First-principles data

reaction H2* → 2 H* on Ni-terminated δ-Ni2Si(100) (axes b < a < c) precovered with 13.4 Si per nm², surface cell area 1.05 nm² by optB88-vdW//rev-vdW-DF2 (remark: the same calculation in rev-vdW-DF2 missed its lab check on clean surfaces' barriers; the surface itself rearranges) -> reverse activation barrier from the separately adsorbed products 2.03 eV
SiH<sub>2</sub>I<sub>2</sub>* scission to SiH<sub>2</sub>I* + I* on Si-terminated IrSi (011) (axis convention b < a < c) precovered by 7.6 Si nm⁻², surface cell area 1.57 nm² by RPBE//rev-vdW-DF2 (remark: the surface itself rearranges; DFT didn't follow the whole path) -> reverse activation barrier from the separately adsorbed products 1.20 eV
the reaction SiH2I2* → SiH2I* + I* on Si-terminated PtSi(011) (axes b < a < c) precovered with 5.1 F per nm², 1.58 nm² cell by optB88-vdW//rev-vdW-DF2 (remark: the same calculation in rev-vdW-DF2 missed its lab check on clean surfaces' barriers; the barrier may be too high, as the path starts above the reactants' lowest state; the surface itself rearranges; the layer rearranges into a higher form than its reference, and a lower one may exist) -> reverse activation barrier from the separately adsorbed products 0.98 eV, E<sub>TS</sub> − E(gas-phase reactant) 0.44 eV
surface reaction SiH<sub>3</sub>Cl(ads) → SiH<sub>2</sub>Cl(ads) + H(ads) on Co/Si-terminated CoSi(100) initially covered with CO at 3.4 per nm², surface cell area 1.17 nm² by r2SCAN+rVV10//rev-vdW-DF2 (remark: the same calculation in rev-vdW-DF2 missed its lab check on clean surfaces' barriers; the slab's lower magnetic state isn't used) -> reverse activation barrier from the separately adsorbed products 0.59 eV, E<sub>TS</sub> − E(gas-phase reactant) -1.53 eV